First-principles data

According to DFT (LDA), Co₂AgCu in P4mm has a calculated band gap of 0.00 eV.
At the DFT (r2SCAN) level, AgPbSeF in P4/nmm shows a bulk modulus of 64 GPa.
According to SevenNet-l3i5 (machine-learned potential), Rb2CaSe2O8 in R-3m has a bulk modulus of 36 GPa.
According to hybrid DFT (HSE06), RbAu₂PSe₄ in I222 (+1.5% (001) biaxial strain) has a volume of 31.5 Å³/atom.
At the EAM (force field) level, Ag₅Al₄ in P1̄ (under uniaxial strain of +0.75% in the [001] direction) shows an energy relative to the unstrained cell of 0.277 meV/atom and a uniaxial stress, positive in tension of 0.688 GPa.
At the DFT (PBEsol) level, Fe₃Pd₄Si in I4/mmm (remark: not the ground state) shows a largest spin moment on one atom of 2.889 μB.
According to hybrid DFT (HSE06), Cs₂HfI₃Cl₃ in Fmm2 has a calculated band gap of 3.40 eV.
According to rev-vdW-DF2, 1T-vanadium ditelluride (under uniaxial strain of -0.5% in the [0001] direction) has a net magnetic moment of 0.25 μB/atom.